Calculated properties

r2SCAN molecular dynamics predicts that the recoil ejection of Ir from the surface of pristine iridium (100) surface (outermost iridium atom, bonded to 8 Ir neighbors in the surface, launched outward along the normal with 9.032 eV, 1.18 nm² surface cell at 0 K, one trajectory) has a potential energy gain after 17.32 fs of 1.12 eV, a potential energy gain after 37.23 fs of 2.32 eV, a potential energy gain after 59.12 fs of 3.61 eV, a potential energy gain after 79.94 fs of 4.90 eV, a potential energy gain after 109.92 fs of 6.40 eV and a potential energy gain after 145.58 fs of 7.41 eV.
r2SCAN+rVV10 predicts that the reaction Al-O + H2 → Al-H + H-O of one molecule with one Al-O bond in HfAl2O5 with an amorphous structure (bond selected as typical, Al–O distance 1.82 Å, first shell of 5 O for the attacked Al and 3 Al for the leaving O, Al–O–Al angles involving the bond 98°, 132°) (remark: a learned potential made the glass; other bonds change too; the attacked bond doesn't fully break) has a zero-point energy correction to the transition-state energy relative to the free gas and the empty glass of 0.15 eV and a zero-point energy correction to the reaction energy (relative to the free gas and the empty glass) of 0.29 eV.
r2SCAN molecular dynamics gives one impact of a neutral 25 eV Ar atom on hydroxylated monoclinic HfO2(-111), 2.3 terminal and 2.3 bridging OH groups per square nanometre (incident along the normal, aimed at a point 0.1 Å from the highest Hf atom, on a line that passes 1.78 Å from O 0.7 Å below the top and 0.10 Å from Hf 1.7 Å below the top, slab at 0 K) (remark: the total energy wasn't well conserved; one trajectory, not a mean) a kinetic energy of the remaining atoms at the end of the simulation (541 fs) of 4.88 eV, a final ΔE_pot (t = 541 fs) of 4.24 eV and an accumulated damping loss E_damp to the surrounding solid at the last time step (t = 541 fs) of 6.27 eV.
r²SCAN gives a Zn atom (bonded to 4 O; 3.33 Å from the defect) at an O vacancy holding two H (charge +2; as one H on metal and a hydroxyl; the missing O was bonded to 3 In and 1 Zn; nearest metals Zn at 1.8 Å, In at 2.2 Å, In at 2.3 Å, In at 2.8 Å and In at 3.0 Å) in amorphous In-Zn oxide (In:Zn = 1:1) (remark: not checked against measurements; a learned potential made the glass; without the cell's charged background, about 0.2 eV higher per unit of positive charge; with the core hole its sign may differ) a ΔEB(Zn 1s, initial state) with respect to the pristine-film Zn average of 0.26 eV and a Zn 1s BE shift (initial state only, same atom, defective minus pristine) of 0.05 eV.
r2SCAN+rVV10 gives an Al atom (bonded to 3 N, and to 3 Rh of the surface) of intact adsorbed Al(NMe2)3 on pristine rhodium (111) substrate (surface concentration Γ = 1.01 nm⁻²) an aluminum–nitrogen bond length of 1.90 angstrom, a length of the Al-Rh bond to the substrate of 2.50 angstrom and a Δz above the uppermost heavy atom of the adsorbate-free surface of 2.1 angstrom.
binary-encounter-Bethe (BEB) theory on G0W0 levels//ωB97X-D3(BJ) predicts that gaseous c-C5F10 (name: decafluorocyclopentane) (remark: not checked against measurements) has a total ionization cross section at an incident electron energy of 15 eV of 0.135 Å², a total ionization cross section at an incident electron energy of 20 eV of 1.70 Å², a total ionization cross section at an incident electron energy of 30 eV of 7.00 Å², a total ionization cross section at an incident electron energy of 50 eV of 13.6 Å², a total ionization cross section at an incident electron energy of 70 eV of 16.5 Å² and a total ionization cross section at an incident electron energy of 100 eV of 18.1 Å².
RPBE//rev-vdW-DF2 gives the reaction ScCp2Cl* → ScCp2* + Cl* on Al/Sc-terminated Al3Sc(111) precovered with 10.3 H per nm² (2.03 nm² cell) (remark: the reactant is unbound in this method, so this means little) an energy barrier for the surface reaction from the adsorbed initial state of 0.76 eV.
r²SCAN gives Ta at the Σ5 (001) twist grain boundary in fcc Cu (substituting for Cu 2.8 Å from the boundary plane, one solute atom per 0.64 nm²) (remark: this method missed its lab check) a segregation energy ΔE_seg from a bulk Cu substitutional site (negative if bound) of -0.18 eV.
HSE predicts that a nearest-neighbor Fe_Ga–Li_Ga pair in hexagonal gallium mononitride (charge -2, spin 5/2, about Cs symmetry, nucleus: N with 1 Fe at 1.88 Å, 2 Ga at 1.88 Å and 1 Li at 2.08 Å, 1.88 Å from the atom with the most spin) has a p contribution to the site's PAW-sphere spin magnetisation of 0.166 electrons.
PBEsol on rescaled r2SCAN geometries gives S trapped at a vacancy of Si in IrSi in Pnma (remark: not checked against measurements) a log10 of the vacancy concentration per host atom required to trap 50% of the S at 100 °C of -63.1, a log10 of the vacancy concentration per host atom required to trap 50% of the S at 400 °C of -35.3 and a log10 of the vacancy concentration per host atom required to trap 50% of the S at 800 °C of -22.5.
ωB97X-D3(BJ) predicts that gaseous Zr(NHMe)(NMe2)3⁺ (doublet, cation of: tris(dimethylamido)(methylamido)zirconium) has a q_Hirshfeld(Zr) of 0.71 e, a q_Hirshfeld(NHCH3) of -0.07 e, a minimum q_Hirshfeld among the NMe₂ ligands of -0.02 e, a most positive Hirshfeld fragment charge of a dimethylamido (NMe2) ligand of 0.39 e, an integrated spin density on the Zr atom (Hirshfeld partitioning) of -0.01 and a methylamido ligand spin population (Hirshfeld) of 0.01.
r²SCAN predicts that an O atom (bonded to 1 In and 2 Ga; 3.41 Å from the defect) at an O vacancy with one H 3.1 Å away (charge -1; as H on metal; the missing O was bonded to 2 Ga and 1 Zn; the metals nearest to the vacant site are In at 1.8 Å, Zn at 2.1 Å, Ga at 2.7 Å, In at 3.0 Å and Ga at 3.1 Å) in amorphous oxide with a metal composition of In:Ga:Zn = 1:1:2 (remark: not checked against measurements; a learned potential made the glass; it may ionize in a larger cell; metals trap two of the electrons, and in HSE06 such forms are almost never as stable as charge +1; without the cell's charged background, about 0.2 eV higher per unit of positive charge; with the core hole its sign may differ) has a ΔEB(O 1s, initial state) with respect to the pristine-film O average of -0.19 eV and an O 1s BE shift (initial state only, same atom, defective minus pristine) of -0.13 eV.
r2SCAN+rVV10 predicts that a zero-bias MIM junction of FE ZrO2(111) (Pca2_1) with Ru(0001) on both sides (6 cation planes thick, hcp Ru strained to fit the film, abrupt single-domain model, polarization counted from cubic fluorite, with 1/2 O removed and 1/2 F added for each outermost cation at its top interface, polarized away from the top interface, planes counted from the interface that the polarization points away from) (remark: not checked against measurements) has a mean Bader charge per cation in cation plane 1 of 2.56 e, a mean Bader charge per cation in cation plane 2 of 2.68 e, a mean Bader charge per cation in cation plane 3 of 2.68 e, a mean Bader charge per cation in cation plane 4 of 2.68 e, a mean Bader charge per cation in cation plane 5 of 2.68 e and a mean Bader charge per cation in cation plane 6 of 2.51 e.
optB88-vdW//rev-vdW-DF2 predicts that dissociation of adsorbed AlClI2 into AlClI* and I* on Al-terminated ZrAl3(110) (D0₂₃ structure) (remark: this method puts whole depositions too far uphill) has a ΔE of reaction with adsorbates at infinite separation of -0.14 eV.
HSE predicts that a nearest-neighbor C_O–C_O pair in baddeleyite (zirconium(IV) oxide) (charge +1, spin 1/2, on the O site with 3 Zr at a mean 2.09 Å and the O site with 3 Zr at a mean 2.09 Å, about C1 symmetry, nucleus: Zr with 5 O at 2.09 to 2.20 Å and 2 C at 2.24 to 2.33 Å, 2.33 Å from the atom with the most spin) (remark: hardly checked against measurements for such a metal; much of the isotropic part may be the PAW potential's error; the isotropic part is numerically unsure by about 3 MHz; the orbital term is left out, and may be large; the isotropic part lacks core polarization) has a ⁹¹Zr principal hyperfine coupling constant of smallest magnitude of -1.69 MHz, an A(⁹¹Zr) principal value (middle in magnitude) of 38.9 MHz and a zirconium-91 principal hyperfine coupling (largest in magnitude) of 57.1 MHz.
r²SCAN predicts that an In atom (bonded to 5 O; 3.66 Å from the defect) at interstitial H (charge -1; as a hydroxyl; nearest metals In at 2.5 Å, In at 2.7 Å, In at 2.7 Å, In at 2.7 Å and In at 2.8 Å) in a-InGaO (In:Ga = 2:1) (remark: such values missed their lab check, which had only other elements; a learned potential made the glass; metals trap two of the electrons, and in HSE06 such forms are almost never as stable as charge +1; includes a lasting rearrangement of the glass; the sign means little, as η is near 1) has a ¹¹⁵In quadrupole coupling C_Q (eQV_zz/h) of 196 MHz and a quadrupole asymmetry parameter η of 0.99.